According to r2SCAN with hybrid band edges, a gallium antimonide channel with a Ti₀.₇Ta₀.₃O₁.₅₆N₀.₃₉ dielectric (remark: a learned potential made the glass; this method failed its lab check) has an electron barrier of 0.608 eV and a hole barrier of 2.64 eV.